Calculated properties

* tetragonal ordered Sn0.25Si0.25Ge0.5 (I-42d), -1% uniaxial strain parallel to [001]: GFN1-xTB (tight binding) E(ε) − E(0) 0.499 meV atom⁻¹, axial stress under uniaxial loading (tensile positive) -0.629 GPa
* hexagonal boron nitride (P-6m2), +0.5% uniaxial strain parallel to [11-20]: DFT (LDA) E(ε) − E(0) 0.580 meV atom⁻¹, axial stress under uniaxial loading (tensile positive) 4.410 GPa